Computed values

crystal  method  Ta-N bond length in the transition state (breaking bond) [Å]  length of the forming N-H bond in the transition state [Å]  imaginary frequency of the transition state (magnitude, rigid slab) [cm-1]  transition-state net Bader charge of the adsorbate [e]  ZPE correction to Ea,fwd [eV]
reaction Ta(N(CH3)2)3(NH2)* + H* → Ta(N(CH3)2)2(NH2)* + HN(CH3)2* on N-terminated ε-TaN(10-11)  rev-vdW-DF2  2.54  1.21  374  -0.11  -0.03